RPBE predicts that a (110) slab of CoMoSi [F-43m, cubic] (d_slab = 7.8 Å) has a maximum local spin moment of 0.002 μB.

SCAN gives a neutral Ge-site vacancy in A15 Nb3Ge [Pm-3n, cubic] (niobium-rich, 32 atoms/cell) (remark: doubtful: it includes the strain energy of another functional's geometry) an E_form of 3.15 eV.